Crystal & Space group & System & Theory & Remark & Result & observed \\
\hline
BiSb3Te6 & Pm, No. 6 & nanosheet, 2 layers & DFT-LDA & - & EA 4.6 eV & - \\
AlGa4N3P2 & R3m, No. 160 & (11-20) face, 3.4 Å film & DFT (PBEsol) & - & surface energy per unit area 0.5 J m⁻² & - \\
MoTiGe2 & P-6m2, No. 187 & (010) face, 7.6 Å film & r2SCAN meta-GGA & - & density of states within about 0.2 eV of the Fermi energy 0.751 states/eV per atom & - \\
Al4Ni11Cu & Pm-3m, No. 221 & - & r2SCAN meta-GGA & - & density of states within about 0.4 eV of the Fermi energy 0.748 states/eV per atom; excess enthalpy over a mechanical mixture of Fm-3m Cu3Al and Fm-3m Ni3Al -18.02 meV per atom & - \\
Si3C & P3m1, No. 156 & N substituting for C, 1 in 9 & DFT (PBE) & - & density of states within about 0.4 eV of the Fermi energy 0.206 states/eV per atom & - \\
beta-Co & - & (111) face, 10.0 Å film & DFT (PBEsol) & - & density of states within about 0.2 eV of the Fermi energy 1.124 states/eV per atom; degree of spin polarisation around EF -73.49 %; maximum spin magnetic moment on a single atom 1.728 μ_B & - \\
Os2Zr & P63/mmc, No. 194 & (10-10) face, 13.4 Å film & DFT (PBEsol) & - & workfunction 4.0 eV & - \\
AgMg2Li & Fm-3m, No. 225 & (110) face, 9.4 Å film & r2SCAN+rVV10 & - & computed Eg 0.0 eV & - \\
hexagonal CdTe & - & (11-20) face, 9.2 Å film & DFT (PBEsol) & - & surface energy per unit area 0.2 J m⁻² & - \\
ScInO3 & C2/m, No. 12 & - & DFT (PBE) & - & average distance between Sc and its 6 nearest neighbours 2.163 Å & - \\
PtNiSi2 & Pmn21 & (100) surface, 5.2 Å film & DFT (PBE) & - & mean nearest-neighbour (NN) spacing 2.305 Å; slab thickness between the outermost nuclei 3.351 Å; separation of the closest pair of atoms 2.247 Å & - \\
Hf3N4 & I-43d, No. 220 & - & r2SCAN meta-GGA & - & computed largest energy gap near the Fermi level 2.237 eV; computed electronic gap between occupied and empty levels 2.237 eV & Hf3N4 (cubic Th3P4 type, I-43d): band gap 1.8 eV (nearly direct; spectroscopy combined with theory, soft X-ray spectroscopy) \\
bixbyite In2O3 & - & neutral H in an interstitial position, 40-atom cell, O-rich & PBE+D3 & doubtful: it includes the strain energy of another functional's geometry & defect formation enthalpy ΔHf 0.1 eV & - \\
face-centered cubic Au & - & (111) face, 7.2 Å film & PET-OMat-S (machine-learned potential) & - & surface energy per unit area 0.7 J m⁻² & Au (Fm-3m): mean surface energy 1.39 J/m² (at melting point) \\
antifluorite Mg2Ge & Fm-3m & (111) surface, 7.4 Å film & rSCAN & - & EA 2.6 eV & - \\
HfC & P63/mmc, No. 194 & (0001) face, 4.6 Å film & DFT (PBE) & - & surface energy per unit area 1.6 J m⁻² & HfC (phase not stated): mean surface energy 2.13 J/m² (1723 K, multiphase equilibrium) \\